Simulation summary

LDA predicts that AlPd$_{2}$Cu (P4/mmm, tetragonal) has a second-order elastic constant C$_{13}$ of 167.9 GPa, a second-order elastic constant C$_{33}$ of 250.2 GPa, a second-order elastic constant C$_{44}$ of 112.7 GPa, a ν (Hill average) of 0.316, a longitudinal wave velocity of the polycrystalline aggregate of 5.673 km s⁻¹ and a transverse wave speed c$_{T}$ in a polycrystalline solid of 2.945 km s⁻¹.
r2SCANh predicts that LuHBrI (P3m1, trigonal) has a calculated E$_{gap}$ of 4.1 eV.
PBEsol predicts that Co$_{10}$NiPtAl$_{4}$ (Imm2, orthorhombic) has a lattice parameter a of 5.016 angstrom, a b of 8.151 angstrom, a c of 8.844 angstrom, a ρ of 8.735 g/cc, a mean distance to the closest neighbouring atom of 2.439 angstrom and a shortest bond length from Ni to its first coordination sphere of 2.446 angstrom.
DSH predicts that C$_{32}$H$_{16}$B$_{2}$Co$_{2}$O$_{8}$ (P-1, triclinic) (under uniaxial strain of +3.6% in the [100] direction, other dimensions fixed) has a calculated E$_{gap}$ of 4.4 eV.